First-principles data

| Compound | Symmetry | Theory | Interband imaginary permittivity ε″ at 3 eV | Interband imaginary permittivity ε″ at 5 eV |
|---|---|---|---|---|
| La3Pt2Ag2Ge4 | Immm | DFT-r2SCAN | 10 | 8.9 |